Simulation summary

We ran r2SCAN+rVV10 on a surface N atom (bonded to 5 Ta, and to Ru of the adsorbate; 0.8 Å below the adsorbate-free surface's top heavy atom) beside intact adsorbed RuO4 on clean, distorted cubic TaN(100) surface (coverage 0.65 per nm²) (remark: the thin slab distorts; the surface is metastable, as it has a lower form; partly dissociated, with a bond stretched by over 18%; may be in another magnetic state; a bond of the surface opens) and found that its length of the shortest nitrogen–tantalum bond is 2.04 Å, its largest bond length d(N–Ta) is 2.22 Å and its nitrogen–ruthenium bond distance to the adsorbate is 2.56 Å.